r2SCAN predicts that Y2MgAu4Zn3 (P-4m2) has a density of states at the Fermi level with spin-orbit coupling of 0.43 per eV per atom.
r2SCAN gives hexagonal La5AuGe3 (P-62m) a density of states at the Fermi level with spin-orbit coupling of 0.53 per eV per atom.
r2SCAN gives Ba2Au4InAl3 (P-4m2) a density of states at the Fermi level with spin-orbit coupling of 0.54 per eV per atom.
r²SCAN+rVV10 gives triclinic RbTl2CeI8 (P-1) a density of states at the Fermi level with spin-orbit coupling of 0.34 per eV per atom.
r²SCAN+rVV10 gives monoclinic AuGaCl5 (C2/c) a density of states at the Fermi level with spin-orbit coupling of 0.06 per eV per atom.
r2SCAN gives monoclinic RhIr2Te6 (C2/m) a density of states at the Fermi level with spin-orbit coupling of 0.22 per eV per atom.
r2SCAN gives tetragonal LaPt3As (I4mm) a density of states at the Fermi level with spin-orbit coupling of 0.45 per eV per atom.
r2SCAN gives cubic AgInGaBi (F-43m) a density of states at the Fermi level with spin-orbit coupling of 0.17 per eV per atom.
r2SCAN predicts that monoclinic Sc2WRuC3 (Cm) has a density of states at the Fermi level with spin-orbit coupling of 0.34 per eV per atom and a SOC-corrected cohesive energy of 6.83 eV atom⁻¹.
r2SCAN predicts that cubic ScNi4Sb (F-43m) has a density of states at the Fermi level with spin-orbit coupling of 0.57 per eV per atom.
r²SCAN+U gives Ra4YMn3O12 (R-3m) a density of states at the Fermi level with spin-orbit coupling of 0.56 per eV per atom.
r2SCAN gives cubic ScMgAgAu (F-43m) a density of states at the Fermi level with spin-orbit coupling of 0.53 per eV per atom.
r2SCAN predicts that orthorhombic Au2CuSi (Imm2) has a density of states at the Fermi level with spin-orbit coupling of 0.26 per eV per atom.
r2SCAN gives Mg2Au3Ga (P-3m1) a density of states at the Fermi level with spin-orbit coupling of 0.26 per eV per atom.
r2SCAN gives hexagonal La2PtAl3 (P6_3/mmc) a density of states at the Fermi level with spin-orbit coupling of 0.64 per eV per atom and a SOC-corrected cohesive energy of 4.74 eV atom⁻¹.
r²SCAN+rVV10 gives Th2IrBr2 (R-3m) a density of states at the Fermi level with spin-orbit coupling of 0.58 per eV per atom.
r2SCAN gives hexagonal ZrTiCSb (P-6m2) a density of states at the Fermi level with spin-orbit coupling of 0.57 per eV per atom.
r2SCAN predicts that monoclinic SrNi2Bi2 (P2_1/m) has a density of states at the Fermi level with spin-orbit coupling of 0.58 per eV per atom.
r²SCAN+rVV10 predicts that monoclinic Ba4IrAu (C2/c) has a density of states at the Fermi level with spin-orbit coupling of 0.54 per eV per atom.
r²SCAN+rVV10 gives rhombohedral Y8Sn3BiTe4 (R-3m) a density of states at the Fermi level with spin-orbit coupling of 0.20 per eV per atom.
r2SCAN gives Y3Rh2Sn7 (Cmmm) a density of states at the Fermi level with spin-orbit coupling of 0.47 per eV per atom.
r2SCAN predicts that orthorhombic Pt5Zn2Ga (Pbam) has a density of states at the Fermi level with spin-orbit coupling of 0.39 per eV per atom.
r²SCAN+rVV10 gives orthorhombic Cs3Pu2Br7 (Cmmm) a density of states at the Fermi level with spin-orbit coupling of 0.23 per eV per atom.
r2SCAN predicts that TiAl3-type Pd3Tl (I4/mmm) has a density of states at the Fermi level with spin-orbit coupling of 0.34 per eV per atom.